Computed values

Task: estimate the rev-vdW-DF2 result for Ir(CH<sub>2</sub>CHCH<sub>2</sub>) adsorbed on Si-terminated IrSi(011) (axes b < a < c) with 15.3 Si per nm² adsorbed beforehand (supercell area of 1.57 nm²) (remark: this method missed its lab check on clean surfaces; the surface itself rearranges; an adsorbed state may be short-lived; the layer is metastable).
Answer: formation energy (reference species: Ir(s), CH<sub>4</sub>(g), H<sub>2</sub>(g)) 0.39 eV and E<sub>ads</sub> − E<sub>ads</sub>(clean surface), positive if weaker -1.96 eV

Q: What does HSE06 on r2SCAN geometries give for an O atom (bonded to 2 Ga and 2 Zn at 1.88 to 2.14 Å) in a-In–Ga–Zn–O with cation ratio In:Ga:Zn = 1:2:1 (undefected host, quenched structure no. 5) (remark: such values missed their lab check; a learned potential made the glass; the sign means little, as η is near 1)?
A: The oxygen-17 quadrupolar coupling C_Q is 1.88 MHz.

Q: What does PBE0-D3(BJ) on r2SCAN+rVV10 geometries give for the reaction Zn-O + HBr → Zn-Br + H-O of one molecule with one Zn-O bond in InGaZnO<sub>4</sub> in non-crystalline form (at one 1.97 Å bond picked for a low product, with the attacked Zn bonded to 4 O, and the leaving O to 2 Zn and 2 In at angles of 84°, 113° and 166° to the bond) (remark: a learned potential made the glass)?
A: The calculated E<sub>g</sub>(Γ) before the molecule arrives is 3.34 eV.

Q: What does rev-vdW-DF2 give for NH<sub>3</sub> on Ir(211) with 1.8 preadsorbed CH<sub>2</sub>CHCH<sub>2</sub> per nm² (supercell area of 1.09 nm²) (remark: this method missed its lab check on clean surfaces)?
A: The energy of adsorption (negative = exothermic) is -1.14 eV and the E<sub>ads</sub> − E<sub>ads</sub>(clean surface), positive if weaker is 0.32 eV.

Task: estimate the PBEsol result for the band of the O-H stretch of hydrogen-bonded OH bonded to Si (one mode per cell) at the reacting site before the step O-HfCl(OH)2* + H2O → O-Hf(OH)3* + HCl (earlier: HfCl4 binds at O-H and loses Cl as HCl, then H2O replaces the grafted group's Cl with OH, releasing HCl (twice)) on (101)-oriented alpha-cristobalite SiO<sub>2</sub> with 4.9 Q3 Si-OH surface sites per nm² (1.6 nm² surface cell) (remark: not checked against measurements).
Answer: surface-normal component of the infrared intensity per cell 230 km/mol

Q: What does r2SCAN+rVV10 give for the reaction Hf-O + NH3 → Hf-NH2 + H-O of one molecule with one Hf-O bond in Hf<sub>2</sub>Si<sub>2</sub>O<sub>5</sub>N<sub>2</sub> in non-crystalline form (one scissile bond of 2.02 Å selected for a low-lying transition state, with 6 O around the target Hf and 2 Hf around the leaving O, whose other bond is at 104° to it) (remark: this method missed its lab check on reaction energies; a learned potential made the glass; other bonds change too; the search is unsure in glasses with a metal; includes a lasting rearrangement of the glass)?
A: The Δ<sub>r</sub>G at 25 °C and gas partial pressures of 1 bar each is -0.49 eV, the Δ<sub>r</sub>G at 400 °C and gas partial pressures of 1 bar each is 0.15 eV and the Δ<sub>r</sub>G at 900 °C and gas partial pressures of 1 bar each is 0.94 eV.

Q: What does r2SCAN give for an H-decorated V_Si near the HfO<sub>2</sub>/Si(001) interface (at a depth of 3.1 Å in Si, measured from interface 1 between its upper (001) face and HfO<sub>2</sub>) (remark: one site in one model; includes a wider rearrangement of the stack; its rebonding leaves an atom further out short of a bond; the passivant doesn't stay bonded at the defect; its depth differs with its charge; not checked against measurements)?
A: The energy required to remove H as a free atom with E<sub>F</sub> at the top of the Si valence band is 3.04 eV.

Q: What does optB88-vdW//rev-vdW-DF2 give for the reaction HfCp2* → Hf(Cp)* + (Cp)* on Hf/N-terminated HfN(100) (remark: the same calculation in rev-vdW-DF2 missed its lab check; DFT didn't follow the whole path)?
A: The forward barrier E<sub>a</sub>,fwd, referenced to the adsorbed reactant is 1.02 eV.

Q: What does binary-encounter-Bethe (BEB) theory on G0W0 levels//ωB97X-D3(BJ) give for gaseous La(NH2)3 (name: triamidolanthanum) (remark: not checked against measurements)?
A: The σ<sub>ion</sub> (total, electron impact, 10 eV) is 0.740 Å², the σ<sub>ion</sub> (total, electron impact, 12 eV) is 2.03 Å², the σ<sub>ion</sub> (total, electron impact, 15 eV) is 4.15 Å², the σ<sub>ion</sub> (total, electron impact, 20 eV) is 7.44 Å², the σ<sub>ion</sub> (total, electron impact, 30 eV) is 11.6 Å² and the σ<sub>ion</sub> (total, electron impact, 50 eV) is 15.1 Å².

Task: estimate the r2SCAN + Landauer transport result for Co substituting for Al at the Σ5 (310)[001] symmetric tilt grain boundary in θ-CuAl2 (1.1 solutes per nm² of boundary) (remark: this method missed its lab check on pure metals' clean boundaries; may include another fault beside the boundary; may not be converged).
Answer: increase in resistance-area product over the clean boundary 0.129 fΩ m², ASR (area-specific resistance) 0.631 fΩ m², electron reflection coefficient R (mean) 36.9 % and area-normalized Landauer conductance 0.5843 ×10¹⁵ S/m²

Task: estimate the LAK on r2SCAN geometries result for silicon-doped c-SrTiO<sub>3</sub> (Pm-3m) (Si on 12.5% of Ti sites, 2.1×10²¹ Si atoms per cm³) (neutral dopants in a periodic supercell, undoped r2SCAN lattice parameters, without SOC) (remark: not checked against measurements).
Answer: valence-band shift ΔE<sub>v</sub> relative to the undoped crystal, aligned at the host cores 0.125 eV, unfolded spectral weight of the valence band maximum 98 %, Si share of the VB edge 0.0 %, E<sub>C</sub>(doped) − E<sub>C</sub>(undoped) with the host cores aligned 0.048 eV, Bloch spectral weight of the CB edge 78 % and percentage contribution of silicon to the conduction band minimum (CBM) 0.1 %

Q: What does rev-vdW-DF2 give for an ordered monolayer of the amine C4H11N (R-NH2 → RNH2*, R = butyl) on pristine (100) face of TiN (areal density 4.48 nm⁻², 2-molecule supercell) (remark: this kind of calculation missed its lab check; such tilts were far too large)?
A: The average inclination of the tails to the substrate normal is 45.5 deg.

Q: What does r2SCAN give for a regular Si-Si bond with added NH near the interface of SiO2 on Si0.75Ge0.25(001) strained to Si (in the Si<sub>0.75</sub>Ge<sub>0.25</sub>, 1.6 Å away from interface 1) (remark: one site in one model; shallow levels aren't counted; a lower structure may be missing)?
A: The stable charge state for E<sub>F</sub> from E<sub>V</sub> to E<sub>C</sub> in Si<sub>0.75</sub>Ge<sub>0.25</sub> is 0.00 e.

Q: What does PBEsol on HSE06+D3(BJ) geometries give for a Se vacancy with added 2 H (charge 0; 2.0 Å into the monolayer WSe2 from the interface; nearest its centre are H at 0.9 Å, H at 1.0 Å and W at 2.3 Å) in a stack of monolayer WSe<sub>2</sub> capped with amorphous HfO<sub>2</sub> (remark: atoms' shifts narrowly missed their lab check; one small model of the interface)?
A: The defect-induced initial-state Se 3d core-level shift for one atom 3.4 Å from the defect center is 0.05 eV, the defect-induced initial-state Hf 4f core-level shift for one atom 3.9 Å from the defect center is -0.01 eV, the defect-induced initial-state O 1s core-level shift for one atom 3.9 Å from the defect center is 0.07 eV, the defect-induced initial-state O 1s core-level shift for one atom 4.0 Å from the defect center is 0.04 eV, the change in W 4f binding energy on introducing the defect (initial-state model, 2-atom average at 4.0 Å from the defect centre) is -0.02 eV and the defect-induced initial-state W 4f core-level shift for one atom 4.1 Å from the defect center is 0.01 eV.

Task: estimate the RPBE//r2SCAN+rVV10 result for the removal of one surface atom as SiI4(g) on silicon (111) surface, initially bare with a (2×2) adatom and rest-atom structure, with 7.8 × 10¹⁴ I atoms/cm² adsorbed (1.53 nm² supercell) (remark: not checked against measurements; a rebuilt layer, which a real surface needn't reach; an upper bound).
Answer: removal energy at the easiest site found, with any ligands taken from the surface 0.39 eV

Q: What does PBEsol ΔSCF on r2SCAN+rVV10 geometries give for a Si atom (in Cl3Si; bonded to 3 Cl, and to O of the surface) of reacted SiCl4 (split into Cl3Si (on O) and Cl (on La)) on hydroxylated (0001) surface of hexagonal La<sub>2</sub>O<sub>3</sub> with 10.0 OH groups per nm² (adsorption density 0.83 nm⁻²) (remark: not checked against measurements; one of several forms of this termination; the surface is metastable, as it has a lower form; other products may be lower; a little less sure, as it converged slowly)?
A: The E<sub>B</sub>(Si 2p3/2) − E<sub>B</sub>(Si 2p3/2 of Si bonded to 4 Cl in gas-phase SiCl<sub>4</sub>) is -3.47 eV.